{"formula": "monoclinic Pb4SO3", "sg": "Pm", "xc": "r2SCAN", "remark": "doubtful: it includes the strain energy of another functional's geometry", "energy of mixing from PbO and PbS in the Pbcm structure [meV/atom]": 154.7}